When the complex formed by a Li-for-Al substitution and a Ti-for-Al substitution in wurtzite AlN (P63mc) (charge -2, spin 1/2, about Cs symmetry, nucleus: N with 3 Al at 1.85 to 1.89 Å and 1 Ti at 2.03 Å, 2.03 Å from the atom with the most spin, mean of 2 alike) is calculated with DD-PBE0 on HSE06 geometries, the isotropic ¹⁴N hyperfine coupling a is -2.11 MHz, the axial ¹⁴N hyperfine coupling b (A∥ = a + 2b) is 1.03 MHz, the quadrupole coupling eQVzz/h of ¹⁴N is -0.59 MHz and the net spin on the atom (in its Voronoi cell) is 0.022 electrons.
We ran B2GP-PLYP-D3(BJ)//ωB97X-D3(BJ) on the gas-phase dissociative electron attachment e⁻ + Sc(OH)(OiPr)2 → Sc(OiPr)2⁻ + OH (remark: not checked against measurements) and found that its thermochemical threshold energy at 0 K is 4.78 eV.
When the pre-reaction adduct for gas-phase formation of Mo(OSiH3)Cl4 and HCl from MoCl5 and SiH3OH (doublet; second reactant: a molecular model of a lone silanol, in its smallest model; surface modeled: silica) is calculated with PW6B95-D3(BJ)//ωB97X-D3(BJ) (remark: not checked against measurements), the enthalpy at 298 K relative to the separated reactants is -56.9 kJ/mol.
We ran PBEsol ΔSCF on r2SCAN+rVV10 geometries on a Cl atom (bonded to 2 Zr of the surface) of reacted SiMe3Cl (split into C3H9Si (on O) and Cl (on Zr)) on bare monoclinic ZrO2(001) (coverage 0.93 per nm²) (remark: its lab check passed, but had no case like this; the surface is metastable, as it has a lower form; other products may be lower) and found that its core-level Cl 2p3/2 binding energy (from the vacuum level of the adsorbate-free surface, calibrated to one measured line) is 204.14 eV.